Calculated properties

When the (100) face of monoclinic NiCu$_{4}$ in C2/m, #12 (7.1 Å film) is calculated with LDA, the surface energy is 2.2 J/m^2.
When the (010) face of monoclinic InScN$_{2}$ in Cm, #8 (8.9 Å film) is calculated with MACE-MPA-0 (machine-learned potential), the surface energy is 1.3 J/m^2.